Computed values

* NaCl-type AlN with 8.33% Li and 16.7% Ti substitution on the cation sublattice, unstressed, disorder represented by a single Al36Ti8Li4N48 quasirandom cell: LDA (remark: not checked against measurements) lattice constant a 4.056 Å
* sphalerite-type AlN with Ca and Ge occupying 25% and 25% of the cation sublattice, respectively, unstressed, disorder represented by a single Al24Ca12Ge12N48 quasirandom cell: LDA (remark: not checked against measurements) lattice constant a 4.559 Å
* anatase TiO2 with 1 La for Ti and 1 interstitial Li in 16 formula units, lowest arrangement found, stress-free, space group P1, the ideal anatase cell's axes a ≤ b: LDA (remark: not checked against measurements) lattice constant a 3.765 Å, lattice constant b 3.791 Å, lattice constant c 9.810 Å, volume per formula unit 35.00 Å³, largest deviation of a cell angle from 90° 0.2 degrees
* GaN, layered hexagonal, buckling suppressed by constraint, Gd dopant on 33.3% of cation sites, Ga32Gd16N48 SQS supercell, one configuration, coherent with wurtzite (0001) at +2% biaxial strain: PBEsol (remark: not checked against measurements) lattice constant a 3.473 Å, lattice constant c 5.051 Å
* wurtzite-type AlN with strontium substituted on 25% and germanium on 25% of the cation sites, unstressed, disorder represented by a single Al24Sr12Ge12N48 quasirandom cell: LDA (remark: not checked against measurements) lattice constant a 3.317 Å, lattice constant c 5.210 Å
* NaCl-type ZnO with 16.7% Li and 16.7% Y substitution on the cation sublattice, unstressed, disorder represented by a single Zn32Li8Y8O48 quasirandom cell: r2SCAN+rVV10 (remark: not checked against measurements) lattice constant a 4.355 Å
* rs-Zn0.67Mg0.33O with 12.5% La and 6.25% charge-compensating vacancies on the cation sites, unstressed, disorder represented by a single Zn23Mg16La6O48 quasirandom cell: r2SCAN+rVV10 (remark: not checked against measurements) lattice constant a 4.407 Å
* P-substituted TiO2 (rutile phase, 4 P replacing Ti, 1 Ti vacancy, 16 f.u. cell), most stable ordering identified (P1), optimized at zero stress, undistorted rutile axes labeled so that a ≤ b: LDA (remark: not checked against measurements; the rutile cell can't hold a distortion that may lower it) lattice constant a 4.642 Å, lattice constant b 4.867 Å, lattice constant c 2.859 Å, volume per formula unit 32.12 Å³, largest deviation of a cell angle from 90° 5.4 degrees